DFT results

When tetragonal Ti4AuIn3 (P4/mmm) (on the lattice of Zr4AuIn3) is calculated with r2SCAN meta-GGA, the phonon-limited resistivity at 300 K is 59.5 μΩ cm. When rhombohedral HfZrVN2 (R3m) (on the lattice of HfZrNbN2) is calculated with DFT (PBEsol), the phonon-limited resistivity at 300 K is 43.1 μΩ cm. We ran r2SCAN meta-GGA on rhombohedral TiNbP2 (R3m) (on the lattice of ScNbP2) and found that its phonon-limited resistivity at 300 K is 57.3 μΩ cm. When NiB (Cmcm) is measured, the resistivity is 50 μΩ cm (298 K). When CrB-type NiB is calculated with DFT (PBEsol), the phonon-limited resistivity at 300 K is 9.9 μΩ cm. We ran r2SCAN meta-GGA on monoclinic W2Nb2Si3Ge (Pm) and found that its phonon-limited resistivity at 300 K is 31.6 μΩ cm. We ran r2SCAN meta-GGA on TiWRuC (P-6m2) and found that its phonon-limited resistivity at 300 K is 36.4 μΩ cm. We ran r2SCAN meta-GGA on tetragonal CaAu4Ag2 (I4/mmm) and found that its phonon-limited resistivity at 300 K is 10.6 μΩ cm. When Mo3W5 (Cmmm) (on the lattice of Ta3W5) is calculated with DFT (PBEsol), the phonon-limited resistivity at 300 K is 6.8 μΩ cm. When ScCu2Si2 (I4/mmm) is calculated with r2SCAN meta-GGA, the phonon-limited resistivity at 300 K is 9.8 μΩ cm. We ran r2SCAN meta-GGA on orthorhombic Ta2TiN3 (Amm2) and found that its phonon-limited resistivity at 300 K is 45.5 μΩ cm. When hexagonal NbMoRuC (P-6m2) is calculated with DFT (PBEsol), the phonon-limited resistivity at 300 K is 35.3 μΩ cm. We ran DFT (PBEsol) on tetragonal BaYAu2 (P4/mmm) and found that its phonon-limited resistivity at 300 K is 29.4 μΩ cm. When Y3PTe2 (P-3m1) is calculated with DFT (PBEsol), the phonon-limited resistivity at 300 K is 33.7 μΩ cm. When hexagonal Nb4B2SnP (P-6m2) is calculated with r2SCAN meta-GGA, the phonon-limited resistivity at 300 K is 25.5 μΩ cm. When hexagonal Pt3Zn (P-6m2) is calculated with DFT (PBEsol), the phonon-limited resistivity at 300 K is 9.1 μΩ cm. When tetragonal TaMo7 (P4/mmm) is calculated with r2SCAN meta-GGA, the phonon-limited resistivity at 300 K is 7.0 μΩ cm. When trigonal LaHfPd2Ga2 (P-3m1) is calculated with DFT (PBEsol), the phonon-limited resistivity at 300 K is 78.4 μΩ cm. When tetragonal VZn2Ga (P4/mmm) is calculated with r2SCAN meta-GGA, the phonon-limited resistivity at 300 K is 8.6 μΩ cm. We ran r2SCAN meta-GGA on trigonal TiNb4CN4 (P3m1) and found that its phonon-limited resistivity at 300 K is 59.2 μΩ cm. When MgScCuPt (P4mm) is calculated with DFT (PBEsol), the phonon-limited resistivity at 300 K is 14.6 μΩ cm. We ran r2SCAN meta-GGA on orthorhombic V5Zn (Cmmm) and found that its phonon-limited resistivity at 300 K is 45.3 μΩ cm. When VTaC (P21/m) (on the lattice of TiTaC) is calculated with r2SCAN meta-GGA, the phonon-limited resistivity at 300 K is 34.9 μΩ cm. When LiMgPtSn (F-43m) is calculated with r2SCAN meta-GGA, the phonon-limited resistivity at 300 K is 8.9 μΩ cm. We ran DFT (PBEsol) on tetragonal Ta4GaSi (I422) and found that its phonon-limited resistivity at 300 K is 39.4 μΩ cm.